Task: estimate the r²SCAN+U result for PbCoGeO4 [P21].
Answer: volume 15 Å³/atom

Task: estimate the Boltzmann equation in the hybrid HSE06 result for Tl2La2Ag4ThTe8 [C2/m] (temperature: 300).
Answer: mean lattice thermal conductivity at 300 K by the Boltzmann equation in HSE06 0.31 W/(m K), lattice thermal conductivity in its worst direction at 300 K by the Boltzmann equation in HSE06 0.17 W/(m K), ratio of the best direction's lattice thermal conductivity to the worst's at 300 K by the Boltzmann equation in HSE06 2.62, mean width of the phonons, as a share of their frequency, in HSE06 at 300 K 7.9 % and share of the lattice thermal conductivity that is tunnelling between modes in HSE06 at 300 K 42 %

Q: What does r2SCAN meta-GGA give for YAl₃O₆ [C2/c, no. 15]?
A: The bulk modulus is 171 GPa.

Q: What does anisotropic Eliashberg theory in r²SCAN give for LiPdGe [P6₃/mmc, no. 194] (spin-orbit: if heavy)?
A: The superconducting temperature by anisotropic Eliashberg theory in r2SCAN, with any correction for spin-orbit coupling is 4.6 K.

Task: estimate the r2SCAN meta-GGA result for BaLaMgAuO₆ [R3, no. 146].
Answer: net magnetic moment 0.0 μB/atom

Task: estimate the r2SCAN meta-GGA result for Ca₃LaGe₄ [Imm2, no. 44].
Answer: volume 25 Å³/atom

Task: estimate the r2SCAN meta-GGA result for LaCo₃O₆ [Cmcm, no. 63].
Answer: bulk modulus 163 GPa

Task: estimate the an optimally tuned hybrid (PBE-based) result for ordered Ga₀.₅Al₀.₅F₂ [Cc, no. 9].
Answer: tuned share of exact exchange at short range 46.9 % and spread of the Wannier function that it's tuned on 3.87 Å²

Task: estimate the r²SCAN+rVV10 result for La3Mg2P2S2 [R-3m].
Answer: volume 24 Å³/atom

Q: What does r²SCAN+rVV10 give for PH₂F₃ [Imm2, no. 44]?
A: The net magnetic moment is 0.0 μB/atom.

Q: What does r2SCAN meta-GGA give for BaGeO₂ [Cmcm, no. 63]?
A: The net magnetic moment is 0.0 μB/atom.

Task: estimate the r²SCAN+rVV10 result for Pt2Se3S [P-3m1].
Answer: formation energy -0.4 eV/atom

Q: What does GGA-PBEsol give for the (11-21) surface of Hf5Ir3B [P63/mcm]?
A: The surface energy is 2.1 J/m2.

Task: estimate the HSE06 hybrid DFT result for RbMgAlP₂ [P2/m, no. 10].
Answer: volume 24 Å³/atom

Q: What does r²SCAN+rVV10 give for BiNOF₆ [P1, no. 1] (non-spin-polarized)?
A: The formation energy is -1.6 eV/atom.

Task: estimate the r²SCAN+D4 result for TiNb₂ [P3̄m1, no. 164].
Answer: volume 18 Å³/atom